Computed values

Calculations on tetragonal NbAgGe2 in P4/nmm with GGA-PBEsol yield an energy of formation of -0.22 eV/atom.
With PBEsol+DMFT, we obtain for monoclinic Rb2PdPtO4 in C2 (C2 configuration) a largest lasting moment of a d shell in the paramagnet of 0.063 μB, a largest instantaneous moment of a d shell of 0.872 μB and a mass enhancement of the quasiparticles of 1.009.
Calculations on tetragonal Ag4CuAuNb2Te8 in I-4m2 with v2-sregTM yield a calculated smallest direct gap of 1.207 eV.
Calculations on rhombohedral Y3AlO6 in R3 (under 9 GPa) with GGA-PBEsol yield a volume of 11.8 Å³/atom.